First-principles data

We ran r2SCAN+rVV10 on BiScSe3 (P21/m) and found that its rms displacement at 298 K (Bi, a) is 0.142 Å, its rms displacement at 298 K (Bi, b) is 0.110 Å, its rms displacement at 298 K (Bi, c) is 0.141 Å, its rms displacement at 298 K (Sc, a) is 0.100 Å, its rms displacement at 298 K (Sc, b) is 0.098 Å and its rms displacement at 298 K (Sc, c) is 0.120 Å.
We ran DFT-HSE06 on CaAlTaO5 (C2/c) and found that its electronic permittivity is 3.48, its refractive index is 1.87, its birefringence is 0.051, its reflectance below the gap is 0.091 and its electronic polarisability is 10.9 Å³ per formula unit.
We ran r2SCAN + SOC on holes in 1:2 ordered perovskite barium magnesium niobate and found that its Seebeck coefficient at 300 K (doping 1e+18 per cm³) is 744 μV/K, its Seebeck coefficient at 300 K (doping 1e+19 per cm³) is 546 μV/K, its Seebeck coefficient at 300 K (doping 1e+20 per cm³) is 349 μV/K and its Seebeck coefficient at 300 K (doping 1e+21 per cm³) is 163 μV/K.
When Li2B2Se5 (C2/c) is calculated with DFT-r2SCAN (remark: without LO-TO splitting), the highest zone-center phonon is 645 cm⁻¹.
When electrons in rock-salt lead(II) telluride is calculated with r2SCAN + SOC (remark: The undoped crystal's own electrons and holes change the coefficient by 10 μV/K or more up to 10¹⁸ per cm³ at 300 K, up to 10¹⁹ at 600 K and up to 10¹⁹ at 900 K, and the second set's often at heavier doping and lower temperature too. Those values hang on the gap, and on giving electrons and holes the same relaxation time. r2SCAN usually makes a gap too narrow. HSE06 gives these bands a gap of 0.19 eV), the Seebeck coefficient at 300 K (doping 1e+18 per cm³) is -210 μV/K, the Seebeck coefficient at 300 K (doping 1e+19 per cm³) is -95 μV/K and the Seebeck coefficient at 300 K (doping 1e+20 per cm³) is -43 μV/K.
We ran r2SCAN+rVV10 on Nb4SiTe4 (Pbam) (at 600 K) (remark: metallic, and in good metals electrons carry most of the heat; the lattice part leaves out scattering by electrons, so may be too high) and found that its lattice thermal conductivity is 3.7 W/(m K), its isotopically pure lattice thermal conductivity is 3.8 W/(m K), its lattice thermal conductivity in 100 nm grains is 2.5 W/(m K), its lattice thermal diffusivity is 2.4 mm²/s, its isochoric heat capacity is 1.54 MJ/(m³ K) and its heat capacity weighted anharmonic linewidth percent of frequency is 2.1.
When BaSrMgS3 (Pnma) is calculated with r2SCAN+rVV10, the volume is 25.9 Å³ per atom.
When YAgOTe (P4/nmm) is calculated with DFT-r2SCAN, the highest polar longitudinal frequency is 532 cm-1.